We ran r2SCAN on the point defect Bi_Hf in monoclinic hafnium(IV) oxide [P2_1/c] (charge state +1) (remark: such values missed their lab check, which had only other elements; the frozen core may make Hf's shifts 10 to 20% too large) and found that its initial-state shift in Hf 4f core-electron binding energy (ΔCEBE) from its perfect-crystal value, for a single atom 3.4 Å from the defect center is 0.21 eV, its average initial-state Hf 4f core-level shift (CLS, binding-energy scale) from pristine bulk for 4 atoms in the shell 3.5 Å from the defect center, lower in value of the shell's 2 environments is 0.18 eV, its initial-state Hf 4f core-level binding energy shift relative to the pristine crystal for an atom 3.5 Å from the defect center (higher value of 2 inequivalent site types at that distance) is 0.25 eV and its initial-state shift in Hf 4f core-electron binding energy (ΔCEBE) from its perfect-crystal value, for a single atom 3.6 Å from the defect center is 0.16 eV.